* Si(110), with one H on each top Si atom, etch step (*Si)(*SiH)2Si(OH) + H2O(g) + NH3(g) → (*SiH)2Si(OH)2 + *SiH + NH3(g) (H2O breaking the Si-Si back bond, with NH3 as the proton's relay), 1.25 nm² cell: r²SCAN+rVV10 (remark: not checked against measurements) co-adsorption energy of the two reactant molecules (negative if bound) -0.94 eV, reaction energy ΔEr (free reactants → free products) -0.53 eV, ΔE_rxn from isolated reactants to adsorbed products (before desorption) -0.70 eV, desorption energy E_des of the volatile product 0.17 eV
* CHCHCCHCO/Ir(100): optB88-vdW//rev-vdW-DF2 (remark: the same calculation in rev-vdW-DF2 missed its lab check) formation energy relative to CH4(g), H2O(g) and H2(g) 4.30 eV